Simulation summary

gas-phase dissociative ionization e⁻ + FeCp(SiH3)(CO)2 → Fe(SiH3)(CO)2 + Cp⁺ + 2 e⁻ by B2GP-PLYP-D3(BJ)//ωB97X-D3(BJ) (remark: not checked against measurements; the double hybrid and the other functionals disagree; a ground state's spin is unsure) => 0 K thermochemical threshold energy 13.41 eV
a-InGaZnO₄ (cooling rate 270 K/ps), O atom (neighbours Ga at 1.84 Å (which has 4 O), Zn at 1.94 Å (4 O), In at 2.06 Å (5 O); 2.64 Å from the defect) at an O vacancy holding one H (charge +1; as H on metal; the missing O was bonded to 1 In and 3 Zn; nearest metals Zn at 1.9 Å, Zn at 1.9 Å, Zn at 2.3 Å, In at 2.4 Å and Ga at 3.6 Å) by LAK ΔSCF on r²SCAN geometries (remark: not checked against measurements; a learned potential made the glass; without the cell's charged background, about 0.2 eV higher per unit of positive charge) => ΔBE(O 1s) relative to the O mean in the defect-free film 0.60 eV
the reaction WCl5* + Al* → WCl4* + AlCl* on W(110) by rev-vdW-DF2 (remark: this method missed its lab check; only an estimate, as no saddle converged) => activation barrier with respect to the separately adsorbed reactants 0.06 eV
CCHCHCHC(C)O + O → CCHCHCC(C)O + OH reaction with all species adsorbed on Ir(211) by rev-vdW-DF2 => breaking C-H bond distance at the TS 1.37 Å, d_TS(H-O), forming bond 1.31 Å, imaginary frequency of the transition state (magnitude, rigid slab) 1557 cm^-1, net QTAIM charge on the adsorbate in the transition state -1.50 e, ZPE difference between transition state and initial state -0.17 eV